When ordered Sc₀.₂₅Al₀.₇₅N (No. 221) is calculated with r2SCAN, the density is 4.112 g/cm³, the mean NN distance is 2.094 angstrom, the cell parameter a is 4.188 angstrom, the mean Sc–neighbor distance (6 nearest neighbors) is 2.094 angstrom and the mean Al–neighbor distance (6 nearest neighbors) is 2.094 angstrom.

When Au₂MgZnPt₈ (No. 8) is calculated with PBEsol, the density is 18.53 g/cm³, the mean NN distance is 2.738 angstrom, the cell parameter a is 9.567 angstrom, the lattice parameter b is 9.248 angstrom, the c-axis lattice parameter is 4.781 angstrom and the lattice angle β of the conventional cell is 120.0 °.

We ran PBE on AgSb (No. 123) and found that its density is 8.315 g/cm³, its mean NN distance is 3.159 angstrom, its mean Ag–neighbor distance (12 nearest neighbors) is 3.191 angstrom and its mean Sb–neighbor distance (12 nearest neighbors) is 3.191 angstrom.

When HfTiW₂O₈ (No. 1) is calculated with PBEsol, the density is 9.626 g/cm³, the mean NN distance is 2.014 angstrom, the cell parameter a is 4.933 angstrom, the lattice parameter b is 4.963 angstrom, the c-axis lattice parameter is 5.213 angstrom and the mean Hf–neighbor distance (7 nearest neighbors) is 2.113 angstrom.

When HfZrSe4 (P2/m) is calculated with PBE+D3(BJ), the density is 6.669 g/cm³, the mean NN distance is 2.670 angstrom, the mean Hf–neighbor distance (6 nearest neighbors) is 2.667 angstrom and the mean Zr–neighbor distance (6 nearest neighbors) is 2.685 angstrom.

We ran PBE on Ni₂HgPb (No. 187) and found that its density is 11.81 g/cm³, its mean NN distance is 2.677 angstrom, its cell parameter a is 5.326 angstrom, its c-axis lattice parameter is 9.015 angstrom and its mean Hg–neighbor distance (9 nearest neighbors) is 2.843 angstrom.

We ran PBEsol on Li₄Al₃GaC₄ (No. 215) and found that its density is 3.191 g/cm³, its cell parameter a is 4.903 angstrom and its mean Al–neighbor distance (4 nearest neighbors) is 2.113 angstrom.

We ran PBEsol on Li₃AlGa₂O₆ (No. 12) and found that its density is 4.560 g/cm³, its mean NN distance is 1.985 angstrom, its cell parameter a is 4.989 angstrom, its lattice parameter b is 8.639 angstrom, its c-axis lattice parameter is 5.068 angstrom and its lattice angle β of the conventional cell is 109.2 °.